Calculated properties

| Crystal | Symmetry | Case | Theory | Remark | Result | experiment |
|---|---|---|---|---|---|---|
| L12 MnNi3 | Pm-3m | - | AM05 | - | DOS near E_F (about ±0.4 eV) 1.233 states/eV per atom; spin polarization near E_F 11.01 %; largest single-site spin moment (m_max) 3.142 Bohr magnetons | ordered moment = 3.2 μB (for Mn, ordered alloy) |
| Pt2Ge | P31m | Cu_Ge defect (site 1 of 2), 1 out of 9 | HSE | - | DOS near E_F (about ±0.4 eV) 0.276 states/eV per atom | - |
| Pd | Fm-3m | Cu substituting for Pd, 1 in 27 | WC | - | DOS near E_F (about ±0.4 eV) 1.720 states/eV per atom | - |
| Hf5VC2N4 | P3m1 | neutral Hf_V defect, supercell of 48 atoms | mBEEF | doubtful: the cells may differ in a second way, such as a distortion that only some of them made, so their differences needn't come from the stated change | DOS near E_F (about ±0.4 eV) 0.285 states/eV per atom | - |
| Zr2ZnPd8Ag | Cm | two solute atoms near each other | GGA-PBEsol | - | DOS near E_F (about ±0.4 eV) 0.262 states/eV per atom | - |
| Si11C | P3m1 | - | GGA-PBEsol | - | DOS near E_F (about ±0.4 eV) 0.092 states/eV per atom | - |
| Au8Al3 | R-3c | - | optPBE-vdW | - | DOS near E_F (about ±0.4 eV) 0.203 states/eV per atom | - |
| Hf2CoAl8 | P4/mmm | neutral V_Al defect (site 3 of 3), supercell of 33 atoms | OFR2 | - | DOS near E_F (about ±0.4 eV) 0.368 states/eV per atom | - |
| TiIr2Ga | I4/mmm | - | r2SCAN-L | - | DOS near E_F (about ±0.4 eV) 0.266 states/eV per atom | - |
| Cu3Al2Te6 | R3 | - | GGA-PBEsol | - | DOS near E_F (about ±0.4 eV) 0.506 states/eV per atom | - |
| SrCa5Mg4 | P4/mmm | Hf_Ca defect (site 2 of 3), 1 out of 20 | HSE | - | DOS near E_F (about ±0.4 eV) 0.758 states/eV per atom | - |
| La2Pt2Pd4B | I4/mmm | - | MS-PBEl | - | DOS near E_F (about ±0.4 eV) 0.349 states/eV per atom | - |
| Co4PdSe8 | I-4m2 | neutral V_Co defect, supercell of 26 atoms | HSE12s | - | DOS near E_F (about ±0.4 eV) 0.327 states/eV per atom | - |
| SrPtGa6 | P4/mmm | neutral V_Ga defect (9-fold site), supercell of 32 atoms | LDA | - | DOS near E_F (about ±0.4 eV) 0.334 states/eV per atom | - |
| La3NiIn5 | P31m | neutral Ni_In defect (9-fold site), supercell of 27 atoms | GGA-PBEsol | - | DOS near E_F (about ±0.4 eV) 0.641 states/eV per atom | - |
| Cd3SnS4 | P4/mmm | - | OFR2 | - | DOS near E_F (about ±0.4 eV) 0.119 states/eV per atom | - |
| W2TiMoTe8 | P1 | neutral Te_W defect, supercell of 24 atoms | LDA | - | DOS near E_F (about ±0.4 eV) 0.630 states/eV per atom | - |
| WC-type MoN | - | - | MS0 | - | DOS near E_F (about ±0.4 eV) 0.548 states/eV per atom | - |
| Sc15MoN16 | Im-3m | - | HSE | - | DOS near E_F (about ±0.4 eV) 0.193 states/eV per atom | - |
| SrNi2Zn3 | P6/mmm | Pt substituting for Ni, 1 in 12 | GGA-PBEsol | - | DOS near E_F (about ±0.4 eV) 0.495 states/eV per atom | - |
| PtAg3 | Pm-3m | - | optPBE-vdW | - | DOS near E_F (about ±0.4 eV) 0.333 states/eV per atom | - |
| MgRhCuSn | F-43m | - | SCAN | - | DOS near E_F (about ±0.4 eV) 0.385 states/eV per atom | - |
| Pt3Cu2 | P4/m | - | r²SCAN | - | DOS near E_F (about ±0.4 eV) 0.854 states/eV per atom | - |
| Zr4VCN4 | Cm | - | OFR2 | - | DOS near E_F (about ±0.4 eV) 0.404 states/eV per atom | - |
| cubic Mn7CdO12 | - | - | PBEsol+U | - | DOS near E_F (about ±0.4 eV) 0.145 states/eV per atom; spin polarization near E_F 100 %; largest single-site spin moment (m_max) 3.977 Bohr magnetons | - |
| CsAgCl3 | I4/mmm | neutral C_i defect, supercell of 40 atoms | v2-sregTM | - | DOS near E_F (about ±0.4 eV) 0.253 states/eV per atom | - |
| Heusler LiIrGa2 | - | neutral Ga_Li defect, supercell of 32 atoms | r²SCAN | - | DOS near E_F (about ±0.4 eV) 0.381 states/eV per atom | - |
| Zr2Zn3Ga3 | Pmmm | Tl_Ga defect (next to 2 Ga, 6 Zn and 4 Zr), 1 out of 12 | HSE | - | DOS near E_F (about ±0.4 eV) 0.220 states/eV per atom | - |
| SmCsSe2 | R-3m | - | PBEsol+U | - | DOS near E_F (about ±0.4 eV) 1.018 states/eV per atom; spin polarization near E_F 39.88 %; largest single-site spin moment (m_max) 5.595 Bohr magnetons | - |
| YSc3Al4 | Im-3m | - | WC | - | DOS near E_F (about ±0.4 eV) 0.523 states/eV per atom | - |
| CoSn2 | I4/mcm | Ti_Sn defect, 1 out of 16 | optB86b-vdW | - | DOS near E_F (about ±0.4 eV) 0.597 states/eV per atom | - |
| Mg14ZrAl | Amm2 | Cd_Mg defect (site 7 of 7), dopant: Cd, 1.79% | LDA | - | DOS near E_F (about ±0.4 eV) 0.494 states/eV per atom | - |